Computed values

r²SCAN on HSE06 geometries gives a defect pair of a La atom occupying a Zr lattice site and a C atom occupying an O lattice site in monoclinic ZrO2 in P2_1/c, No. 14 (charge 0, spin 1/2, on the O site with 4 Zr at a mean 2.21 Å, about C1 symmetry, nucleus: Zr with 6 O at 2.02 to 2.39 Å and 1 C at 2.15 Å, 2.15 Å from the atom with the most spin) a ⁹¹Zr quadrupole coupling constant CQ of -58.7 MHz and a spin-up minus spin-down electron count in the atom's Voronoi cell of 0.008 electrons.